compound  symmetry  method  compression modulus [GPa]
rhombohedral InAu₄AgY₂  #166  DFT (r2SCAN)  101